First-principles data

BiOF [P31m] / HSE06 / theoretical Eg 2.60 eV; vs experiment: BiOF (matlockite (PbFCl) type, P4/nmm): band gap 3.6 eV
trigonal AcO6Ra2Sb [P-3m1, #164] / r2SCANh / theoretical Eg 3.36 eV
orthorhombic Na2S2Zn [Ibam, #72] / HSE06 / theoretical Eg 3.49 eV
tetragonal rubidium oxide (Rb2O) [P4_2/mnm, #136], start: HSE06 / GW (G0W0 from HSE06) / theoretical Eg 2.28 eV
tetragonal EuGeSi [I4_1md, #109] / r²SCAN / theoretical Eg 0.00 eV
Cs2Cd5Te6 [P-4m2] / HSE06 / theoretical Eg 1.31 eV
orthorhombic PdSe2Tl2 [Pbam, #55] / HSE06 / theoretical Eg 0.10 eV
tetragonal Nb2Re [I4/mmm, #139] / r²SCAN / theoretical Eg 0.00 eV
monoclinic As3CsMoTc2 [P2_1/m, #11] / HSE06 / theoretical Eg 0.34 eV
trigonal Cl7ScZr2 [P312, #149] / HSE06 / theoretical Eg 0.66 eV
Ti6HgTlN2 [Fm-3m] / r²SCAN / theoretical Eg 0.00 eV
rhombohedral B9Ga4N9Se4 [R-3m, #166] / HSE06 / theoretical Eg 2.86 eV
tetragonal LaO6RbV2 [P4/mmm, #123] / r2SCAN+U / theoretical Eg 0.76 eV
orthorhombic AlCoCrS4 [Imma, #74] / r²SCAN / theoretical Eg 0.73 eV
orthorhombic CoF7Fe [Imma, #74] / r2SCAN+U / theoretical Eg 1.02 eV
orthorhombic CuLi3O2 [Ibam, #72] / DD-r2SCANH with spin-orbit coupling / theoretical Eg 4.08 eV
Lu2SbS3I3 [P21/m] / HSE06 / theoretical Eg 2.40 eV
Mg3PN [Imma] / an optimally tuned hybrid / theoretical Eg 2.65 eV
monoclinic ordered CrAs0.5P1.5 [Pm, #6] / HSE06 / theoretical Eg 0.24 eV
rhombohedral NaO12P3Sn4 [R3c, #161] / DD-r2SCANH with spin-orbit coupling / theoretical Eg 6.03 eV
trigonal BaO6SiTe [P312, #149] / HSEsol / theoretical Eg 5.54 eV
tetragonal Ga4LiMn [P4_2/mmc, #131] / r²SCAN / theoretical Eg 0.00 eV
Tl2HgO2 [P21/c] / r2SCAN+rVV10 / theoretical Eg 1.41 eV
cubic Co3Sn4Ta4 [P-43m, #215], NM calculation / r²SCAN / theoretical Eg 0.00 eV